With MACE-MPA-0 (machine-learned potential), we obtain for hcp Nb (space group P6_3/mmc) an energy relative to bcc of 286.7 meV atom⁻¹. Calculations on alpha-Ti (space group P63/mmc) with GFN1-xTB (tight binding) yield an energy relative to bcc of -138.1 meV atom⁻¹. Calculations on Mo (space group Fm-3m) with PBE (remark: doubtful: it includes the strain energy of another functional's geometry) yield an energy relative to bcc of 430.2 meV atom⁻¹. With EAM (force field), we obtain for Ta (space group Pm-3n) an energy relative to bcc of 35.17 meV atom⁻¹. Calculations on face-centered cubic K with PET-MAD-S 1.6 (machine-learned potential) yield an energy relative to bcc of -0.22 meV atom⁻¹. Calculations on hcp Zr with MEAM (force field) yield an energy relative to bcc of -18.93 meV atom⁻¹. With PBE, we obtain for face-centered cubic Ba (remark: doubtful: it includes the strain energy of another functional's geometry) an energy relative to bcc of 17.02 meV atom⁻¹. Calculations on Fe (space group Fm-3m) with PBE (remark: doubtful: it includes the strain energy of another functional's geometry) yield an energy relative to bcc of 138.9 meV atom⁻¹.